First-principles data

Q: What does PBE+D3(BJ) give for hexagonal CuSe (copper selenide) (space group P63mc)?
A: The density is 5.932 g/cm³, the average nearest-neighbor distance ⟨dNN⟩ is 2.343 Å, the lattice parameter along the a axis is 3.732 Å, the unit-cell edge length c is 6.615 Å and the shortest distance between copper and a neighbouring atom is 2.343 Å.
When CuSe (klockmannite, P63/mmc) is measured, the density is 6.128 g/cm³ (298 K, X-ray cell volume).

Task: estimate the DFT-PBE result for Cu2BiCl (space group R3m).
Answer: density 6.834 g/cm³, average nearest-neighbor distance ⟨dNN⟩ 2.397 Å, lattice parameter along the a axis 3.688 Å, unit-cell edge length c 22.99 Å and ⟨dNN⟩ (Cu site, 4-fold coordination) 2.525 Å